DFT results

cubic RbCaF<sub>3</sub> was studied in r2SCAN, where its shear modulus of elasticity equals 29.7 GPa and its Young's modulus (Y) equals 76 GPa. Experiment gives it a shear modulus of 27.28 GPa (cubic perovskite, 298 K, Hill average of measured single-crystal elastic constants, ultrasonic pulse).